Computed values

formula, case, functional, remark, result
aqueous reaction of H3PO4 with Si(NH2)2(OH)–NHSiH3 (a molecular model of silicon nitride) to cleave the Si–N linkage, "no further explicit waters, etchant at 1 mol/L, associative path", ωB97M-V/C-PCM//B3LYP-D4, "this method missed its lab check; probably overstates the barrier, as another protonated group would leave first; ωB97M-V's Si-N barriers are far below those from measured etch rates", ΔG‡ at 25 °C (maximum rise in G from the reactants or any prior minimum) 35.7 kJ/mol; log10(k_Eyring/s⁻¹) per bond at 25 °C with 1 mol/L etchant 6.5
aqueous cleavage of the Hf-O bond of Hf(OH)3-OY(OH)2(H2O) (a cluster model of doped or mixed HfO2) by water, hydrolytic cleavage in neat water with 3 additional explicit waters, PBE0-D3(BJ)/SMD//B3LYP-D4, "this method missed its lab check; the metal has fewer neighbors than in many solids, so may react far more easily than its film; the metal may hold too few waters; ωB97M-V's barriers on metals are below measured ones; forms with a further bridge, which can be much lower, were left out", ΔG‡ at 25 °C (maximum rise in G from the reactants or any prior minimum) 50.6 kJ/mol; log10(k_Eyring/s⁻¹) per bond at 25 °C in pure water 3.9
aqueous Sn-O scission with F⁻ as the etching species (Sn(OH)3-OSn(OH)3 cluster for SnO2), "3 added explicit waters, c(etchant) = 1 mol/L, via initial addition of the new group to the metal", ωB97M-V/SMD//B3LYP-D4, "this method missed its lab check; the metal has fewer neighbors than in many solids, so may react far more easily than its film; the metal may hold too few waters; ωB97M-V's barriers on metals are below measured ones; forms with a further bridge, which can be much lower, were left out", ΔG‡ at 25 °C (maximum rise in G from the reactants or any prior minimum) 47.9 kJ/mol; log10(k_Eyring/s⁻¹) per bond at 25 °C with 1 mol/L etchant 4.4
"breaking of the Si-Ge bond in a cluster model of SiGe, Si(GeH3)(SiH3)(OH)-GeH3, on reaction with HF in the aqueous phase", "with 3 extra explicit water molecules and 1 M etchant, via an associative route", r2SCAN-D4/SMD//B3LYP-D4, this method missed its lab check; ωB97M-V's barriers for Ge and SiGe are far above those from measured etch rates, ΔG‡ at 25 °C (maximum rise in G from the reactants or any prior minimum) 72.6 kJ/mol; log10(k_Eyring/s⁻¹) per bond at 25 °C with 1 mol/L etchant 0.1
the aqueous cleavage of the Si-O bond of Si(OSiH3)F2-OSiH3 (a cluster model of SiO2) by HF2⁻, "no further explicit waters, etchant at 1 mol/L, associative path", DLPNO-CCSD(T)/CBS//B3LYP-D4 plus ωB97M-V/SMD solvation, this method missed its lab check; with so few waters the barrier may be far off, ΔG‡ at 25 °C (maximum rise in G from the reactants or any prior minimum) 77.3 kJ/mol; log10(k_Eyring/s⁻¹) per bond at 25 °C with 1 mol/L etchant -0.8
"breaking of the Sn-O bond in a cluster model of SnO2, Sn(OH)3-OSn(OH)3, on reaction with H3PO4 in the aqueous phase", "6 added explicit waters, c(etchant) = 1 mol/L, via initial addition of the new group to the metal", r2SCAN-D4/SMD//B3LYP-D4, "this method missed its lab check; the metal has fewer neighbors than in many solids, so may react far more easily than its film; the metal may hold too few waters; ωB97M-V's barriers on metals are below measured ones; forms with a further bridge, which can be much lower, were left out", ΔG‡ at 25 °C (maximum rise in G from the reactants or any prior minimum) 61.9 kJ/mol; log10(k_Eyring/s⁻¹) per bond at 25 °C with 1 mol/L etchant 2.0
neutral aqueous hydrolysis of GeH2F–SiH3 (a cluster mimicking SiGe) at the Ge–Si bond, "microsolvated by 3 additional waters, in pure water, direct adduct-free channel", DLPNO-CCSD(T)/CBS//B3LYP-D4 plus ωB97M-V/SMD solvation, this method missed its lab check; ωB97M-V's barriers for Ge and SiGe are far above those from measured etch rates, ΔG‡ at 25 °C (maximum rise in G from the reactants or any prior minimum) 182.7 kJ/mol; log10(k_Eyring/s⁻¹) per bond at 25 °C in pure water -19.2
Si-O bond breaking by OH⁻(aq) in SiO2 modeled as a Si(OSiH3)(OH)2-OSiH3 cluster, "with 6 extra explicit water molecules and 1 M etchant, via an associative route", PBE0-D3(BJ)/SMD//B3LYP-D4, this method missed its lab check, ΔG‡ at 25 °C (maximum rise in G from the reactants or any prior minimum) 71.5 kJ/mol; log10(k_Eyring/s⁻¹) per bond at 25 °C with 1 mol/L etchant 0.3
the aqueous cleavage of the Si-N bond of Si(NH2)F2-N(SiH3)2 (a cluster model of silicon nitride) by HF with HCl, "3 further explicit waters, etchant at 1 mol/L, its parts already together, associative path", PBE0-D3(BJ)/SMD//B3LYP-D4, "this method missed its lab check; a structure keeps a stray imaginary mode; probably overstates the barrier, as another protonated group would leave first; ωB97M-V's Si-N barriers are far below those from measured etch rates", ΔG‡ at 25 °C (maximum rise in G from the reactants or any prior minimum) 30.4 kJ/mol; decadic logarithm of the Eyring–Polanyi rate per bond in s⁻¹ at 25 °C with the pre-formed etchant complex at 1 mol dm⁻³ 7.5
the aqueous cleavage of the Ti-N bond of Ti(OH)3-NHTi(OH)3 (a cluster model of the oxidised surface of a nitride of Ti) by H2O2 (keeping its O-O bond), "3 further explicit waters, etchant at 1 mol/L, a path on which the metal first binds the new group", ωB97M-V/SMD//B3LYP-D4, "this method missed its lab check; the metal has fewer neighbors than in many solids, so may react far more easily than its film; the metal may hold too few waters; ωB97M-V's barriers on metals are below measured ones; forms with a further bridge, which can be much lower, were left out", ΔG‡ at 25 °C (maximum rise in G from the reactants or any prior minimum) 31.6 kJ/mol; log10(k_Eyring/s⁻¹) per bond at 25 °C with 1 mol/L etchant 7.2
"oxalic-acid wet-etch step cleaving the Mo-O bond of MoO2(OH)-OMoO2OH, a cluster representing MoO3, in water", "3 added explicit waters, c(etchant) = 1 mol/L, via initial addition of the new group to the metal", r2SCAN-D4/SMD//B3LYP-D4, "this method missed its lab check; rough, as its top isn't a saddle; the metal has fewer neighbors than in many solids, so may react far more easily than its film; the metal may hold too few waters; ωB97M-V's barriers on metals are below measured ones; forms with a further bridge, which can be much lower, were left out", ΔG‡ at 25 °C (maximum rise in G from the reactants or any prior minimum) 34.4 kJ/mol; log10(k_Eyring/s⁻¹) per bond at 25 °C with 1 mol/L etchant 6.8
breaking of the Si-N bond by HF2⁻(aq) in SiN_x modeled as the cluster Si(OH)3-NHSiH3, "with 6 extra explicit water molecules and 1 M etchant, via an associative route", ωB97M-V/C-PCM//B3LYP-D4, this method missed its lab check; ωB97M-V's Si-N barriers are far below those from measured etch rates, ΔG‡ at 25 °C (maximum rise in G from the reactants or any prior minimum) 59.6 kJ/mol; log10(k_Eyring/s⁻¹) per bond at 25 °C with 1 mol/L etchant 2.4